{"compound": "RaS2 (0 1 0)", "space_group": "No. 15", "system": "4.8 Å film", "method": "DFT (PBEsol)", "valence band maximum below the vacuum level [eV]": 5.0}
{"compound": "Cd3SSeTe (0 1 0)", "space_group": "No. 9", "system": "3.8 Å film", "method": "DFT (PBEsol)", "valence band maximum below the vacuum level [eV]": 5.6}
{"compound": "NiK2F6 (1 1 0)", "space_group": "No. 225", "system": "11.4 Å film", "method": "HSE06 hybrid DFT", "valence band maximum below the vacuum level [eV]": 10.1}
{"compound": "ordered W0.5Mo0.5S2", "space_group": "No. 35", "system": "freestanding sheet, 4 layers", "method": "rVV10", "valence band maximum below the vacuum level [eV]": 5.4}